Calculated properties

r²SCAN+rVV10 run on CdZn2P2 (P-3m1) finished: net magnetization = 0.00 μB per atom
r²SCAN run on tetragonal Al2La2Sr3O9 (I4/mmm) finished: net magnetization = 0.00 μB per atom
GGA-PBE run on Ba3Au2As2 (Immm) finished: net magnetization = 0.00 μB per atom
r²SCAN run on tetragonal Bi2Ti2K2O (I4/mmm) finished: net magnetization = 0.00 μB per atom
r²SCAN run on tetragonal Cd2MnSr2As2O2 (I4/mmm) finished: net magnetization = 0.00 μB per atom
r²SCAN+rVV10 run on orthorhombic barium orthothiosilicate (Pnma) finished: net magnetization = 0.00 μB per atom
HSE run on cubic SnHfBa2O6 (Fm-3m) finished: net magnetization = 0.00 μB per atom
r²SCAN+rVV10 run on RhBi3 (Pnma) finished: net magnetization = 0.00 μB per atom
r²SCAN run on tetragonal lithium zinc orthosilicate (I-42m) finished: net magnetization = 0.00 μB per atom
r²SCAN run on orthorhombic SnScNa (Pnma) finished: net magnetization = 0.00 μB per atom
rev-vdW-DF2 run on trigonal GeNCl (P3m1) finished: net magnetization = 0.00 μB per atom
r²SCAN run on hexagonal TaTlS3 (P63mc) finished: net magnetization = 0.00 μB per atom
r²SCAN+rVV10 run on UB2O6 (C2/c) finished: net magnetization = 0.00 μB per atom
r²SCAN run on orthorhombic Ni2La2I (Cmmm) finished: net magnetization = 0.00 μB per atom
r²SCAN run on monoclinic Eu2BrClF2 (P21/m) (remark: the magnetic order is undecided) finished: net magnetization = 2.33 μB per atom
r²SCAN run on rhombohedral SnTa2Hf12 (R-3) finished: net magnetization = 0.00 μB per atom